N dangling bond (backed by two Si) with added H near the interface of Si$_{3}$N$_{4}$ on the polar faces of GaN, 5.4 Å into the amorphous Si3N4 from interface 1, the Ga face, (0001), of GaN against Si3N4 | DFT-r2SCAN (remark: one site in one model; shallow levels aren't counted; a lower structure may be missing; a form with H as a separate proton is probably lower) | stable charge state for E$_{F}$ from E$_{V}$ to E$_{C}$ in GaN: 0.00 e
aqueous reaction in which water, with the aid of HF, breaks the Si-Br bond on post-halogen-etch silicon (modeled as the cluster SiH(SiH$_{3}$)$_{2}$-Br), 3 further explicit waters, etchant at 1 mol/L, associative path | r²SCAN-D4/SMD//B3LYP-D4 (remark: this method missed its lab check; counts from a minimum that may not be reached; rough, as its top isn't a saddle) | ΔG‡(25 °C, largest rise from reactants or any earlier minimum, incl. off-path): 33.8 kJ mol⁻¹ | log₁₀(k$_{TST}$/s⁻¹) per bond (25 °C, [etchant] = 1 M): 6.9
non-crystalline In-Zn oxide of metal composition In:Zn = 1:3, nearest metal to an H on metal at an O vacancy holding one H (charge -1; with two electrons trapped on metals) | r²SCAN ΔSCF (remark: not checked against measurements; a learned potential made the glass; without the cell's charged background, about 0.2 eV higher per unit of positive charge; most sites may ionize in a larger cell; some sites aren't minima in HSE06; some sites include a lasting rearrangement of the glass; most sites are probably less stable than at charge +1) | mean Zn 2p core-level binding-energy shift over 23 Zn sites (relative to the Zn mean in the defect-free film): 0.07 eV | ΔE$_{B}$(Zn 2p) relative to the Zn average in the defect-free film (minimum of 23 Zn sites): -0.29 eV | ΔBE(Zn 2p) relative to the Zn mean in the defect-free film (max of 23 Zn sites): 0.62 eV
HfO$_{2}$ (polar orthorhombic Pca2₁) doped with Ba on 6.25% of the cation sublattice and charge-balanced by vacancies on 3.12% of O sites, (001) film at -2% biaxial strain, one quasi-random Hf30Ba2O62 cell, single domain, axis 1 the long one and 3 along the polarization as counted from fluorite | DFT-PBEsol (remark: not checked against measurements) | substrate-clamped piezoelectric constant d$_{33}$,f in the out-of-plane direction: -2.64 pm/V
Ni-decorated Σ9 [1$\bar{1}$0] (221) symmetrical tilt GB in CsCl-type RuAl (Ni on Al sites), 3.75 solute atoms per nm² | LAK + Landauer transport (remark: the same calculation in r2SCAN missed its lab check on pure metals' clean boundaries; may not be converged) | solute-induced increase in specific grain boundary resistance: 0.537 fΩ m² | resistance–area product (RA): 1.44 fΩ m² | R̄: 66.4 % | Landauer–Büttiker conductance per unit area: 0.4621 ×10¹⁵ S/m²
cubic InAl$_{3}$P$_{4}$ (space group P$\bar{4}$3m), Sb incorporated on the Al sublattice (SbAl), an ordered alloy | DFT-HSE06 | zero-phonon energy for electron capture at a centre of charge +2: 1.24 eV | relaxation energy for electron capture in charge state +2: 0.30 eV | mean phonon energy of the q → q − 1 electron-capture transition with q = +2: 41 meV | S (Huang–Rhys, lower bound) for e⁻ capture at q = +2: 7.4 | classical energy barrier to non-radiative electron capture by the defect in charge state +2: 0.73 eV | luminescence peak if a centre of charge +2 captures an electron radiatively: 0.94 eV
unsupported (100) nanosheet comprising 8 cationic layers of t-ZrO$_{2}$ (P42/nmc), indexed on a 3.6 × 3.6 × 5.2 Å cell, 2×1 cell, bare | r²SCAN+rVV10 (remark: the same calculation in HSE06 missed its lab check; it may have no barrier to the lower form; only metastable; the k-mesh can miss a band edge) | ionization energy from the bulk VBM at the surface with the higher vacuum level: 8.35 eV | ionization energy (IE) from the bulk VBM to the lower of the two faces' vacuum levels: 7.01 eV
c-BN, pair made of an interstitial H atom and Si incorporated on the B sublattice (H$_{\mathrm{i}}$–Si$_{\mathrm{B}}$), charge +1, spin 1/2, about C3v symmetry, nucleus: N with 4 B at 1.53 to 1.57 Å, 3.13 Å from the atom with the most spin, mean of 3 alike | r²SCAN on HSE06 geometries (remark: this charge is never the stable one; in a test radical the isotropic part was over 25% off the all-electron value) | ¹⁴N isotropic hyperfine coupling constant: 6.30 MHz | ¹⁴N anisotropic hyperfine constant b (A∥ = a + 2b): 0.63 MHz
Cl adatom on Si-terminated TaSi$_{2}$(10$\bar{1}$2) at an Si precoverage of 15.7 nm⁻², 1.53 nm² cell | rev-vdW-DF2 (remark: the surface itself rearranges; the layer rearranges into a lower form than its reference; an adsorbed state may be short-lived; the layer has a lower arrangement that the search missed; the layer is metastable) | net QTAIM charge on the adsorbate: -0.74 e | Δφ on adsorption: 0.10 eV | wavenumber of the stiffest harmonic adsorbate mode: 323 cm^-1
clean anatase TiO$_{2}$(101), surface Ti atom (bonded to 5 O, and to Cl of the adsorbate; 0.7 Å below the adsorbate-free surface's top heavy atom; one of 2 alike) beside intact adsorbed TaCl5, coverage 0.86 per nm² | r²SCAN ΔSCF on r²SCAN+rVV10 geometries (remark: its lab check passed, but had no case like this; its calibration, in a metal, may not carry over; less sure, as electrons probably drifted into a level that the hole pulls down; less sure for a transition metal in a compound) | Ti 2p3/2 BE (vs. E$_{vac}$ of the adsorbate-free surface, one-point calibration to experiment): 463.30 eV
bare α-Al$_{2}$O$_{3}$(1$\bar{1}$02) slab, ordered monolayer of the amine C10H6F17N (R-NH2 → RNH2*, R = 1H,1H,2H,2H-perfluorodecyl), 2.74 molecules per nm², 2 per cell | optB88-vdW on rev-vdW-DF2 geometries (remark: not checked against measurements) | average reaction energy per adsorbate (uncoated surface and gas as reference, negative = favourable): -2.97 eV
zb Al$_{0.75}$Sc$_{0.25}$N with 2.08% anion substitution by P, stress-free, one quasi-random Al36Sc12PN47 cell | r²SCAN+rVV10 (remark: not checked against measurements) | lattice parameter a: 4.511 Å
MgO (space group Fm-3m), N on O's site next to Na on Mg's site, charge +3, spin 1/2, about C1 symmetry, nucleus: O with 6 Mg at 1.88 to 2.21 Å, 3.13 Å from the atom with the most spin | PBEsol on HSE06 geometries | isotropic hyperfine interaction with the oxygen-17 nucleus: -1.37 MHz | anisotropic ¹⁷O hyperfine coupling constant b (A∥ = a + 2b): -1.55 MHz | quadrupolar coupling constant χ of oxygen-17: 0.70 MHz | N↑ − N↓ in the atom's Voronoi cell: 0.008 electrons
Al$_{2}$O$_{3}$ on arsenic-terminated (001) In$_{0.5}$Ga$_{0.5}$As, Al atom (bonded to 4 O at 1.72 to 1.84 Å; bonded to the added O; 1.0 Å into the amorphous Al2O3 from the interface) at an As dangling bond (backed by one Al, one Ga and one In) with O in place of the As (charge 0; 0.7 Å into the In0.5Ga0.5As from the interface) in a stack | HSE06 ΔSCF (remark: atoms' shifts narrowly missed their lab check; one small model of the interface; the alloy is an ordered stand-in; the frozen core made Al's shifts 12% off in test molecules) | Al 2p core-electron binding energy shift (ΔCEBE), zeroed at the interior average of the amorphous Al$_{2}$O$_{3}$ film without the defect: -1.03 eV
an O vacancy near the interface of HfO2/SiO2 on Si0.75Ge0.25(001) strained to Si, 2.5 Å into the amorphous SiO2 from interface 1, the upper (001) face of Si0.75Ge0.25 against SiO2, at a site bonded to 2 Si, Fermi level at the VBM of Si0.75Ge0.25, against O2 molecules | DFT-r2SCAN (remark: one site in one model; not checked against measurements) | E$_{f}$ (q = +2): 8.87 eV | E$_{f}$ (q = +1): 8.39 eV | E$_{f}$ (q = 0): 5.90 eV
RuF₅ + SiCl₂ → Ru(SiCl₂F)F₄ (insertion, gas phase) | collision theory for hard spheres 5 Å across (remark: not checked against measurements; no saddle was found, and the real rate may be far lower; may be far slower at low pressure) | log10 of the upper-bound bimolecular rate constant in cm³/(molecule·s) at 100 °C (high-pressure limit): -9.6 | log10 of the upper-bound bimolecular rate constant in cm³/(molecule·s) at 200 °C (high-pressure limit): -9.5 | log10 of the upper-bound bimolecular rate constant in cm³/(molecule·s) at 300 °C (high-pressure limit): -9.5 | log10 of the upper-bound bimolecular rate constant in cm³/(molecule·s) at 400 °C (high-pressure limit): -9.4
non-crystalline In-Zn oxide of metal composition In:Zn = 2:1, O atom (neighbours Zn at 1.99 Å (which has 4 O), In at 2.03 Å (5 O), In at 2.09 Å (6 O), In at 2.23 Å (6 O)), defect-free, quenched sample 6, 1 eV broadening, energy scale calibrated to ZnO's measured peak | r²SCAN with half a core hole (remark: such values missed their lab check; a learned potential made the glass) | X-ray absorption onset E$_{onset}$ at the O K edge (0.25 Mb criterion): 531.88 eV | O K-edge XAS centroid (528–548 eV): 538.96 eV | energy position of peak 1 of 3 in the O K-edge X-ray absorption near-edge structure: 533.9 eV | O K-edge photoabsorption peak location (no. 2 of 3): 536.4 eV | O K-edge XANES peak position (peak 3 of 3): 539.5 eV
non-crystalline In-Ga oxide of metal composition In:Ga = 1:5, O atom (bonded to 3 Ga; 2.82 Å from the defect) at an O vacancy (charge 0; the missing O was bonded to 3 Ga; nearest metals Ga at 1.4 Å, Ga at 1.7 Å, Ga at 2.8 Å, Ga at 3.1 Å and Ga at 3.3 Å) | DFT-r2SCAN (remark: not checked against measurements; a learned potential made the glass; includes a lasting rearrangement of the glass; with the core hole its sign may differ) | O 1s binding energy shift in the initial-state approximation, relative to the O mean in the pristine film: -0.06 eV | initial-state O 1s core-level shift (CLS) from the same atom's binding energy in the pristine structure: -0.40 eV
clean In$_{0.5}$Ga$_{0.5}$As(110), surface Ga atom (bonded to 3 As, and to S of the adsorbate; 0.6 Å below the adsorbate-free surface's top heavy atom) beside intact adsorbed EtSH, coverage 0.69 per nm² | r²SCAN ΔSCF on r²SCAN+rVV10 geometries (remark: its lab check passed, but had no case like this; the alloy is an ordered stand-in) | Ga 2p3/2 binding energy shift relative to the substrate peak: 0.06 eV | Ga 2p3/2 CLS in the initial-state approximation, relative to the substrate peak: -0.16 eV | final-state relaxation term in BE(Ga 2p3/2) − BE(substrate Ga 2p3/2): 0.22 eV
hexagonal Ta$_{5}$N$_{6}$ (space group P6$_{3}$/mcm), bound F–vacancy pair, with the vacancy on the N site,, F next to 4 Ta and 4 N | r²SCAN+rVV10 on rescaled r²SCAN geometries (remark: not checked against measurements; the real crystal is probably full of vacancies, unlike this ideal one) | binding energy of interstitial fluorine to the vacancy excluding ZPE (positive for attraction): 2.71 eV | F–vacancy binding energy (relative to interstitial F, positive for attraction, with r2SCAN ZPE correction): 2.73 eV
bare Si$_{0.5}$Ge$_{0.5}$(100) in the p(2×2) buckled-dimer reconstruction, Cl atom (bonded to Si of the surface) of reacted SiCl4 (split into Cl3Si (on Ge) and Cl (on Si)), coverage 0.82 per nm² | r²SCAN+rVV10 (remark: one random arrangement of the alloy; other products may be lower) | bond length between adsorbate Cl and surface Si: 2.08 Å | vertical offset Δz from the highest non-H atom of the pre-adsorption surface: 1.5 Å
cubic AlAs, pair made of an Al monovacancy and O incorporated on the As sublattice (VAl–OAs), charge 0, C3v symmetry, local vibrational mode: the 3rd highest of 5, mostly of atoms other than the defect's O, 2-fold degenerate, in a phonon gap | DFT-r2SCAN (remark: its lab check passed, but had no case like this; the ground state's spin is unsure) | harmonic wavenumber: 312 cm^-1 | harmonic mode frequency ω (64-site supercell, Brillouin zone sampled at one point): 313 cm^-1
HfZrO$_{4}$ (space group Pc), pair made of Ga incorporated on the Hf sublattice and C incorporated on the O sublattice (GaHf–CO), polar orthorhombic phase, Hf and Zr in alternate (001) planes, charge 0, spin 1/2, on the O site with 2 Hf and 1 Zr at a mean 2.11 Å, about C1 symmetry, nucleus: O with 1 Ga at 1.95 Å and 2 Zr at 2.02 to 2.10 Å, 2.96 Å from the atom with the most spin | DFT-HSE06 (remark: this charge is never the stable one) | principal component of A(¹⁷O) with the smallest absolute value: -5.20 MHz | ¹⁷O A-tensor eigenvalue of intermediate magnitude: -5.36 MHz | ¹⁷O principal hyperfine coupling constant (largest in magnitude): -13.2 MHz | core-polarisation term of the isotropic ¹⁷O HFCC: 1.86 MHz
non-crystalline In-Zn oxide of metal composition In:Zn = 5:1, In atom (neighbours O at 2.04, 2.11, 2.31 and 2.39 Å; H at 1.78 Å; nearest metal In at 3.23 Å; 1.78 Å from the defect) at an O vacancy holding one H (charge +1; as H on metal; the missing O was bonded to 3 In; nearest metals In at 2.1 Å, In at 2.3 Å, In at 2.4 Å, Zn at 3.1 Å and In at 3.8 Å) | HSE06 ΔSCF on r²SCAN geometries (remark: not checked against measurements; a learned potential made the glass; without the cell's charged background, about 0.2 eV higher per unit of positive charge) | In 3d core-level shift (CLS) from the mean In binding energy in the pristine film: 0.47 eV
quartz-type GeO$_{2}$, pair made of Si incorporated on the Ge sublattice and Hf incorporated on the Ge sublattice (SiGe–HfGe), charge 0, C1 symmetry, local vibrational mode: the highest of 9 | HSE06 at r²SCAN's lattice (remark: its lab check passed, but had no case like this; may lie within the host's longitudinal optical band) | harmonic wavenumber: 1063 cm^-1
3C-SiC (space group F-43m), Ni on Si's site, 3C polytype, charge +1, spin 1/2, about C3v symmetry, nucleus: Ni with 4 C at 1.92 to 1.93 Å, part of the defect and with the most spin | DFT-HSE06 (remark: transition-metal guests' couplings missed their lab check; the orbital term is left out, and may be large) | dipolar hyperfine parameter T for ⁶¹Ni (A$_{∥}$ = A$_{iso}$ + 2T): -42.3 MHz
diffusion of the pair of substitutional Ta and a vacancy on Ti sites along the (011) twin boundary in C54 TiSi2, with a the shortest axis and c the longest | DFT-PBEsol (remark: not checked against measurements) | migration activation energy E$_{a}$,m parallel to [01$\bar{1}$]: 4.23 eV
gas-phase reaction of tetracarbonyl(cyclopentadienyl)tantalum with PH$_{3}$ to form Ta(PH$_{2}$)(CO)$_{4}$ and cyclopentadiene | ωB97X-D3(BJ) | ΔS‡(298 K, 1 bar) relative to separated reactants on the singlet surface: -151.5 J/(mol K) | zero-point vibrational energy contribution to the enthalpy of activation from separated reactants along the singlet path: -3.9 kJ mol⁻¹
orthorhombic TiSi (space group Pnma), titanium atoms randomly occupying silicon lattice sites, 3.1 per 100 lattice sites, or 6% of the Si sites, begun with parallel moments | DFT-PBEsol (remark: relaxed without spin) | ρ$_{calc}$: 4.36 g/cm^3 | relative volume difference from the pristine crystal with the same number of sites (uncertain by 0.5 percentage points or more): 1.2 %
the gas-phase protolysis WCl4I + HI → WCl3I2 + HCl | transition-state theory with Eckart tunneling on CCSD(T)//ωB97X-D3(BJ) (remark: the same calculation in ωB97M-V missed its lab check on rates; strong spin-orbit coupling is left out; its basis overbinds saddles with such heavy atoms, so the barrier is probably too low) | log10 of the bimolecular rate constant in cm³/(molecule·s) at 100 °C (high-pressure limit): -16.0 | log10 of the bimolecular rate constant in cm³/(molecule·s) at 200 °C (high-pressure limit): -15.5 | log10 of the bimolecular rate constant in cm³/(molecule·s) at 300 °C (high-pressure limit): -15.2 | log10 of the bimolecular rate constant in cm³/(molecule·s) at 400 °C (high-pressure limit): -14.9
IrCl(CO)$_{3}$* → Ir(CO)$_{3}$* + Cl* on Ir(111) already carrying 3.9 × 10¹⁴ C$_{2}$H$_{5}$/cm², 1.03 nm² cell | harmonic transition-state theory on rev-vdW-DF2 (remark: this method missed its lab check on clean surfaces' barriers; the saddle has no imaginary mode on a rigid slab; may be too fast, as any rise to the separated fragments isn't counted) | log10(reaction probability per collision from the gas) at 300 °C, site blocking by the layer ignored: 0.0
amorphous In-Ga-Zn oxide (In:Ga:Zn = 2:1:3), Ga atom (bonded to 4 O at 1.81 to 1.88 Å), defect-free, quenched sample 7 | r²SCAN with semicore states (remark: such values missed their lab check; a learned potential made the glass) | NQCC C_Q for Ga-71: -16.4 MHz